oxygen vacancy with incorporated hydrogen near the interface between amorphous HfO2 and the amorphous In2O3 beneath it, in the amorphous In2O3, 1.3 Å away from interface 1 by HSE06 (remark: one site in one model) → total spin moment in charge state +1 0.00 Bohr magnetons, shortest bond distance from the H atom, to a neighbouring In, charge state +1 1.815 Å, IAO-based partial atomic charge on H at total charge +1 -0.22 e
amorphous InGaZnO4, Zn atom (neighbours O at 1.88, 1.91, 1.98 and 2.06 Å; nearest metal In at 2.92 Å; 2.21 Å from the defect) at interstitial H (charge +1; as a hydroxyl; nearest metals Zn at 2.2 Å, In at 2.5 Å, In at 2.6 Å, Ga at 2.6 Å and In at 2.7 Å) by HSE06 on r²SCAN geometries (remark: such values missed their lab check; a learned potential made the glass) → ⁶⁷Zn quadrupole coupling constant (C_Q) -27.5 MHz, asymmetry parameter η of the electric field gradient tensor 0.61